Calculated properties

[r²SCAN+rVV10] freestanding HfO2 membrane with (001) faces and 6 cation layers, derived from the polar oIII polymorph (Pca2_1), P along c, 1 F⁻ adsorbed on the P+ surface and 1 F substituting for O on the P− surface per 26 Å² (remark: not checked against measurements; the k-mesh can miss a band edge): ionisation energy (polarization's positive face) = 6.41 eV, ionisation energy (polarization's negative face) = 7.39 eV, electron affinity (polarization's positive face) = 2.42 eV, electron affinity (polarization's negative face) = 3.39 eV, theoretical band gap (counting any surface states) = 4.00 eV
[r²SCAN+rVV10] 3-cation-layer free-standing (001) slab of C2/m θ-Al2O3, orientation given in the axes of a 11.8 × 2.9 × 5.6 Å cell, both faces clean (remark: the same calculation in HSE06 missed its lab check; the k-mesh can miss a band edge): ionisation energy (from the bulk band edge, face with the higher vacuum level) = 8.36 eV, ionisation energy (from the bulk band edge, face with the lower vacuum level) = 7.72 eV
[HSE06 on r²SCAN+rVV10 geometries] freestanding ZrO2 membrane with (010) faces and 8 cation layers, derived from the polar oIII polymorph (Pca2_1), in-plane variable-cell relaxation, area A taken as cut, bare surfaces, polar axis ∥ [001] (remark: not checked against measurements; the k-mesh can miss a band edge): ionisation energy (mean of both faces) = 8.14 eV, electron affinity (mean of both faces) = 2.99 eV, theoretical band gap (counting any surface states) = 5.15 eV
[HSE06 on r²SCAN+rVV10 geometries] unsupported 6-cation-layer Hf0.5Zr0.5O2 (100) slab cleaved from the monoclinic P21/c phase, alternating Hf/Zr layers, coverage of 2 HCl per 27 Å² surface cell on each side (remark: not checked against measurements; sensitive to the arrangement of H; the k-mesh can miss a band edge): ionisation energy (mean of both faces) = 8.57 eV, electron affinity (mean of both faces) = 3.91 eV, theoretical band gap (counting any surface states) = 4.66 eV
[r²SCAN+rVV10] freestanding HfO2 membrane with (001) faces and 6 cation layers, derived from the polar oIII polymorph (Pca2_1), 1×2 slab, polar c axis, OH⁻ and H⁺ adsorbed on the positive and negative faces respectively (2 each), 2 Dy-for-Hf substitution and 1 O vacancy, counts per 52 Å² cell, dopants mid-slab (remark: not checked against measurements; the doped film is only metastable; sensitive to the arrangement of H; the k-mesh can miss a band edge; 4f levels left out): ionisation energy (polarization's positive face) = 6.65 eV, ionisation energy (polarization's negative face) = 7.05 eV, electron affinity (polarization's positive face) = 2.36 eV, electron affinity (polarization's negative face) = 2.75 eV, theoretical band gap (counting any surface states) = 4.30 eV
[r²SCAN+rVV10] a free-standing (10-10) film of 6 cation layers cut from wurtzite (P63mc) ZnO, 2×1 cell, with 2 HCl taken up on each face per 34 Å² cell (remark: the same calculation in HSE06 missed its lab check; sensitive to the arrangement of H; the k-mesh can miss a band edge): ionisation energy (from the bulk band edge, mean of both faces) = 7.62 eV
[r²SCAN+rVV10] 5-cation-layer rutile (P42/mnm) TiO2(100) slab in vacuum, before adsorption (remark: the same calculation in HSE06 missed its lab check; the k-mesh can miss a band edge): ionisation energy (from the bulk band edge, mean of both faces) = 7.71 eV
[HSE06 on r²SCAN+rVV10 geometries] unsupported w-AlN(10-10) film (P6_3mc, 6 cation layers), under +2% biaxial strain, clean surfaces (remark: this method missed its lab check; the k-mesh can miss a band edge): ionisation energy (from the bulk band edge, mean of both faces) = 6.85 eV
[r²SCAN+rVV10] a free-standing (101) film of 6 cation layers cut from tetragonal (P42/nmc) HfO2, indexed on a 3.6 × 3.6 × 5.2 Å cell, bare, doped with 1 La for Hf and 1 F for O per 45 Å² cell, dopants in the second cation layer (remark: not checked against measurements; the doped film is only metastable; the k-mesh can miss a band edge): ionisation energy (face near the dopants) = 6.74 eV, ionisation energy (far face) = 6.33 eV, electron affinity (face near the dopants) = 2.98 eV, electron affinity (far face) = 2.57 eV, theoretical band gap (counting any surface states) = 3.77 eV
[r²SCAN+rVV10] free-standing (100) film of 3 cation layers cut from body-centred tetragonal (P42/mnm) GaN, orientation given in the axes of a 5.5 × 5.5 × 3.2 Å cell, both faces clean (remark: not checked against measurements; the k-mesh can miss a band edge): ionisation energy (mean of both faces) = 5.81 eV, electron affinity (mean of both faces) = 3.49 eV, theoretical band gap (counting any surface states) = 2.33 eV
[one-shot HSE06 on r²SCAN+rVV10 orbitals and geometries] a free-standing (110) film of 8 cation layers cut from cubic (fluorite, Fm-3m) CeO2, at -2% biaxial strain, bare (remark: this method missed its lab check; the k-mesh can miss a band edge): ionisation energy (from the bulk band edge, mean of both faces) = 5.92 eV